Q: What does CAM-B3LYP give for ordered Ag₂HgGeTe₀.₅S₁.₅Se₂ (P1) (remark: doubtful: it includes the strain energy of another functional's geometry)?
A: The energy of mixing from Ag2HgGeS2Se2 and Ag2HgGeTe2Se2 in the C2 structure is 12.29 meV/atom.

Q: What does GGA-PBEsol give for Ag2HgGeTeSSe2 (P1)?
A: The energy of mixing from Ag2HgGeS2Se2 and Ag2HgGeTe2Se2 in the C2 structure is 7.481 meV/atom.

Q: What does GGA-PBEsol give for ordered Ag₂HgGeTe₁.₅S₀.₅Se₂ (P1)?
A: The energy of mixing from Ag2HgGeS2Se2 and Ag2HgGeTe2Se2 in the C2 structure is 9.253 meV/atom.